Simulation summary

DFT (r2SCAN) predicts that Ga on Si's site at the 90° Shockley partial in silicon (Fd-3m) (Burgers vector 1/6⟨112⟩, line along ⟨110⟩, glide plane (111), core structure: glide set, with the double-period reconstruction, one defect per 15.4 Å of line) (remark: this method missed its lab check) has a defect–dislocation interaction energy at defect charge q = -1, with attraction counted as positive of 0.37 eV.

DFT (r2SCAN) predicts that interstitial Ni at the C core of the basal 30° Shockley partial in SiC (P63mc) (4H polytype, Burgers vector 1/3⟨1-100⟩, line along ⟨11-20⟩, glide plane (0001), core structure: glide set, with its core atoms paired along the line, one defect per 12.3 Å of line) (remark: this method missed its lab check in Si; the core shifts or is rebuilt, so it depends on the defects' spacing) has a defect–dislocation interaction energy at defect charge q = 0, with attraction counted as positive of 1.90 eV and a defect–dislocation interaction energy at defect charge q = +1, with attraction counted as positive of 1.80 eV.